First-principles data

Compound & Symmetry & Case & Functional & Remark & Result \\
\hline
ZrO2(001) (monoclinic, hydroxylated, bridging OH at 7.5 nm⁻²) & - & Cl atom (in AlCl2; bonded to Al, and to Zr of the surface; accepting an H bond from O) of the adsorbed product of the step O-H* + AlCl3 → O-AlCl2* + HCl, adsorption density 0.93 nm⁻² & PBEsol ΔSCF on r2SCAN+rVV10 geometries & its lab check passed, but had no case like this; the product may have lower forms & Cl 2p3/2 core ionization energy (relative to the vacuum level of the surface with no adsorbate, calibrated using one experimental peak) 203.60 eV \\
MoSi2 & I4/mmm & cleavage through a sheet of Sb on Si sites in the (001) plane, C11b-type structure, Sb coverage 2.44 nm⁻² (1 per 4 in-plane primitive cells), neutral supercell, cut across a 1.33 Å interplanar gap, both faces Si-terminated & r²SCAN & - & rigid-body separation energy E_sep at a crack opening of 2.2 Å 3.905 J/m²; unrelaxed cleavage energy at full separation 4.216 J/m² \\
theta-TaN(0001) terminated by Ta & - & ordered monolayer of the amine C8H19N (R-NH2 → RNH2*, R = octyl), 5.38 molecules per square nanometre, with 2 in the computational cell & r2SCAN+rVV10 on rev-vdW-DF2 geometries & this kind of calculation missed its lab check; such changes were mostly too negative & work function change upon coating -3.33 eV \\
adsorbed atomic Cl on Co/Si-terminated, (100)-oriented CoSi predosed with Si to a coverage of 13.7 × 10¹⁴ adatoms/cm² & - & 1.17 nm² of surface per periodic cell & optB88-vdW//rev-vdW-DF2 & the same calculation in rev-vdW-DF2 missed its lab check on clean surfaces & adsorption energy, with more negative values meaning stronger binding -3.73 eV; shift in adsorption energy vs. the clean surface (positive if weaker) -0.32 eV \\
ferroelectric orthorhombic HfO2 & - & Ta(Hf)-La(Hf) associate, charge +1, spin 1/2, about C1 symmetry, nucleus: Ta with 7 O at 1.93 to 2.24 Å, part of the defect, 5.1 Å from the atom with the most spin & PBEsol on HSE06 geometries & transition-metal guests' couplings missed their lab check; a lower, rearranged state exists; the PAW potential made test molecules' isotropic parts too large; the electron may be partly the host's own; the isotropic part lacks core polarization & A_iso(¹⁸¹Ta) -2.06 MHz \\
gas-phase oxidative addition Ru(chd)(CO)2 + PH3 → RuH(PH2)(chd)(CO)2 & - & chd: 1,3-cyclohexadiene & ωB97M-V//ωB97X-D3(BJ) & this method missed its lab check on activation energies & singlet TS enthalpy at 298 K with respect to the isolated reactants (step 2 of 2) -57.1 kJ/mol \\
monoclinic Ga2O3 & - & point defect Se(O), 3-fold Ga-coordinated O site, mean distance 1.91 Å, total magnetic moment 0 μB for q = +2 and 1 μB for q = +1 & r²SCAN & a lower electronic state was found; one charge is never the lowest (negative U); such values missed their lab check & E_rel (q = +2, from the q = +1 geometry) 1.57 eV \\
2H-AlN & - & V(Al)-Si(Al) associate, charge 0, C1 symmetry, local vibrational mode: the only one, mainly a stretch of N-Si & HSE06 at r2SCAN's lattice & - & harmonic frequency 970 cm^-1 \\
HfN & Fm-3m & point defect Br(i), Br on the N site with the host atom pushed off it, p(HBr) = p(H2) = 1 bar, assuming no compound formation & r2SCAN+rVV10 on rescaled r2SCAN geometries & not checked against measurements; the small cell strains the interstitial, raising its energy & base-10 logarithm of the solid solubility of bromine at 100 °C in atoms per matrix atom -147.5; base-10 logarithm of the solid solubility of bromine at 400 °C in atoms per matrix atom -84.0; base-10 logarithm of the solid solubility of bromine at 800 °C in atoms per matrix atom -54.5 \\
the reaction SiH4* → SiH3* + H* on Ru/Si-terminated CsCl-type RuSi(110) precovered with 14.4 Si per nm² & - & 0.97 nm² cell & r2SCAN+rVV10//rev-vdW-DF2 & the same calculation in rev-vdW-DF2 missed its lab check on clean surfaces' barriers; the surface itself rearranges & Ea from the adsorbed reactant 0.93 eV; reverse activation energy relative to the separately adsorbed products 1.35 eV; Ea,app (from the gas-phase reactant) 0.72 eV \\
Ti-doped monoclinic Hf0.5Zr0.5O2 (P21/c) with 12.5% of cation sites substituted & - & εxx = εyy = -2% referred to the polar phase's (111) plane, this phase's own lowest-energy orientation, one SQS realization, Hf14Zr14Ti4O64 & r2SCAN+rVV10 & not checked against measurements; the monoclinic phase is strongly distorted & average clamped static dielectric constant 26.0; εr,⊥ (static, clamped), long axis ~55° and twofold axis ~55° to the film's normal, normal within its acute angle 24.8; one third of the trace of the optical dielectric tensor 4.93; smallest principal static relative permittivity, strain-clamped 16.6; intermediate principal static dielectric constant at constant strain 26.0; largest principal static dielectric constant at fixed strain 35.2 \\
the gas-phase dissociative ionization e⁻ + Mo(NMe2)2 → Mo(NMe2) + NMe2⁺ (rearranged) + 2 e⁻ & - & - & PBE0-D3(BJ)//ωB97X-D3(BJ) & not checked against measurements & 0 K thermochemical threshold energy 8.98 eV \\
single manganese adatom at the B-type step edge, with its triangular microfacet, on palladium (111) & - & - & RPBE & the slab's magnetism may be an artefact & energy at the lower step edge relative to the terrace -0.680 eV \\
Si(110), with one H on each top Si atom & - & one impact of a neutral 25 eV Ar atom, incident along the normal, on a line that passes 1.30 Å from H 1.2 Å above the top and 1.31 Å from Si at the top, slab at 0 K, depths below the host's highest atom, negative above it & r2SCAN molecular dynamics & one trajectory, not a mean & projectile nearest-neighbour distance after 1.2 fs 2.97 Å; projectile nearest-neighbour distance after 7.1 fs 2.42 Å; projectile nearest-neighbour distance after 13.1 fs 2.03 Å; projectile nearest-neighbour distance after 19.2 fs 2.11 Å; projectile nearest-neighbour distance after 25.9 fs 1.96 Å; projectile nearest-neighbour distance after 34.1 fs 1.87 Å \\
Ru interstitial in amorphous SiBCN with an H content of 8% & - & averaged over the lowest-energy site in each cell & r²SCAN & not checked against measurements; the glass is a bond-switching model; the guest binds to a flaw of the glass in some cells; charge or spin leaves the guest in some cells & (1+/2+) defect level above the top of the valence band 0.61 eV; (0/1+) defect level above the top of the valence band 0.80 eV \\
Ag & Fm-3m & Cl trapped at a vacancy, chlorine uptake from HCl with H2 evolution, at a site bordered by 12 Ag, counting the cost of creating the vacancy & PBEsol on rescaled r2SCAN geometries & not checked against measurements & E_sol (no ZPE) 1.06 eV; energy of solution corrected for zero-point vibrations using r2SCAN frequencies 1.03 eV \\
vapor-phase ligand metathesis of WOF4 with Ga(CH3)3 giving WO(CH3)F3 and Ga(CH3)2F & - & - & ωB97X-D3(BJ) & - & ΔrS(298 K, 1 bar) 17.6 J/(mol K); change in zero-point energy on reaction 1.7 kJ/mol \\
zinc-blende GaP & - & point defect Ga(P), charge -2, atom: Ga with 4 Ga at 2.33 Å, part of the defect & HSE06 ΔSCF on r2SCAN geometries & such values missed their lab check, which had only other elements; one k-point can split like atoms by about 0.3 eV & Ga 2p binding energy shift with respect to the pristine bulk -2.69 eV \\
a Si dangling bond (backed by one Ge, one O and one Si) near the interface of HfO2/SiO2 on Si0.75Ge0.25(001) strained to Si & - & 0.6 Å into the Si0.75Ge0.25 from interface 1, the upper (001) face of Si0.75Ge0.25 against SiO2, total charge 0, reaction: Si-H + H2S → Si-SH + H2 & r2SCAN + transition-state theory with a kT/h prefactor & one path at one site in one model; an end point may not be fully relaxed; the reactants have a lower arrangement; not checked against measurements & log10(k_forward [s⁻¹]), ZPE included, at 125 °C -30.4; log10(k_forward [s⁻¹]), ZPE included, at 400 °C -12.5 \\
NH2N(a) → NH2(a) + N(a) on the Rh(100) facet & - & - & harmonic transition-state theory on r2SCAN+rVV10//rev-vdW-DF2 & the same calculation in rev-vdW-DF2 missed its lab check on barriers & log10 of the rate constant of the forward reaction in s⁻¹ at 200 °C 5.1; log10 of the rate constant of the forward reaction in s⁻¹ at 300 °C 6.3; log10 of the rate constant of the forward reaction in s⁻¹ at 400 °C 7.1; log10(k_rev/s⁻¹) at 300 °C, per site at unit coverages -6.7 \\
gaseous AlH3(NCMe) & - & name: (acetonitrile)trihydridoaluminium & binary-encounter-Bethe (BEB) theory on G0W0 levels//ωB97X-D3(BJ) & not checked against measurements & Maxwellian electron-impact ionization rate coefficient at Te = 2 eV 4e-16 m³/s; Maxwellian electron-impact ionization rate coefficient at Te = 3 eV 3e-15 m³/s; Maxwellian electron-impact ionization rate coefficient at Te = 5 eV 1.8e-14 m³/s; Maxwellian electron-impact ionization rate coefficient at Te = 10 eV 8.5e-14 m³/s \\
wurtzite GaN & P63mc & As on N's site next to Fe on Ga's site, charge -1, spin 2, about C1 symmetry, nucleus: Ga with 4 N at 1.90 to 1.96 Å, 3.26 Å from the atom with the most spin & HSE & the isotropic part lacks core polarization & smallest-magnitude principal value of the ⁶⁹Ga hyperfine tensor 8.82 MHz; middle principal value of A(⁶⁹Ga) by magnitude 9.53 MHz; largest-magnitude principal value of the ⁶⁹Ga hyperfine tensor 11.4 MHz \\
S impurity at the coincidence-matched Ru(0001)/Ta(110) (bcc) heterointerface & - & areal solute density 1/0.76 nm⁻², commensurate 6:5 surface cells, θ = 19.5°, ε(Ta) = 0.2%, -1.8% & GGA-PBEsol & not checked against measurements; an idealized interface, with no sites tried inside the Ta & minimum segregation energy over all sites, relative to a substitutional site in bulk Ru (negative if bound) -1.69 eV \\
InAl3P4 & P-43m & point defect La(Al), atomically ordered alloy & r2SCAN with HSE06 band edges & - & zero-phonon transition energy for electron capture by the q = +1 defect 2.18 eV; relaxation energy E_rel (electron capture, initial charge +1) 0.30 eV; mean phonon energy ħω for electron capture at q = +1 28 meV; classical electron capture barrier ΔEb (initial charge +1) 3.01 eV; 300 K emission peak width (FWHM) for capture of a CBM electron by the +1 charge state 0.30 eV \\